r²SCAN gives chalcopyrite ZGP (100) (I-42d, No. 122) a surface energy of 1.0 J/m^2.
r²SCAN predicts that a (110)-oriented surface of chromium iridium molybdenum oxide CrIr2MoO10 (P1, No. 1) has a surface energy of 0.8 J/m^2.
PBEsol predicts that the (101) surface of LaTh3Cr8Si8 (P4/mmm) has a surface energy of 1.9 J/m^2.
r²SCAN gives intermetallic NaIn3 (010) (Pnma, No. 62) a surface energy of 0.4 J/m^2.
r²SCAN gives the (310) surface of Ti4As3 (I-43d) a surface energy of 1.3 J/m^2.
r²SCAN predicts that Co6Si2B (11-21) (P-62m, No. 189) has a surface energy of 2.2 J/m^2.
r²SCAN predicts that intermetallic NbTc2 (102) (I4/mmm, No. 139) has a surface energy of 2.7 J/m^2.
r²SCAN gives intermetallic WCo3 (20-21) (P-6m2, No. 187) a surface energy of 2.1 J/m^2.
r²SCAN predicts that a (112)-oriented surface of barium cobalt oxide BaCoO2 (C2, No. 5) (remark: may be polar) has a surface energy of 0.7 J/m^2.
r²SCAN gives the (0001) surface of NaMgScTe3 (R3m) a surface energy of 0.4 J/m^2.
r2SCAN+rVV10 gives intermetallic VCo (221) (Pm-3m, No. 221) a surface energy of 3.3 J/m^2.
r²SCAN predicts that a (012)-oriented surface of tantalum vanadium sulfide TaVS6 (P-1, No. 2) (remark: perhaps lowered by a distortion) has a surface energy of 0.1 J/m^2.
r2SCAN+rVV10 predicts that Hg2AsBr (102) (I-42d, No. 122) has a surface energy of 0.2 J/m^2.
r²SCAN gives Cu3Au-type HfPt3 (111) a surface energy of 1.9 J/m^2.
r²SCAN predicts that a (10-12)-oriented surface of zirconium platinum carbide Zr5Pt3C (P63/mcm, No. 193) has a surface energy of 1.9 J/m^2.
r²SCAN predicts that the (111) surface of Bi2Ir2O7 (Fd-3m) has a surface energy of 1.2 J/m^2.
r²SCAN predicts that the (112) surface of V5Fe10Ga4Ge (I4/m) has a surface energy of 2.5 J/m^2.
r²SCAN predicts that a (210)-oriented surface of chromium nickel carbide Cr3Ni2C (P4132, No. 213) has a surface energy of 2.4 J/m^2.
r2SCAN+U predicts that the (3-2-12) surface of Sr6BiFe(BO3)6 (R-3) has a surface energy of 0.8 J/m^2.
r²SCAN gives a (021)-oriented surface of tantalum vanadium carbide TaV5C3 (C2/m, No. 12) a surface energy of 3.1 J/m^2.
r2SCAN+rVV10 gives In12P10S3 (110) (Cmc21, No. 36) a surface energy of 0.7 J/m^2.
r²SCAN gives the (01-11) surface of Co2Al2Si (P-3m1) (no spin) a surface energy of 2.0 J/m^2.
r²SCAN predicts that intermetallic TaVPt6 (111) (P4/mmm, No. 123) has a surface energy of 2.2 J/m^2.
r²SCAN predicts that a (10-10)-oriented surface of scandium tungsten rhenium carbide ScWRe2C3 (P3m1, No. 156) has a surface energy of 3.1 J/m^2.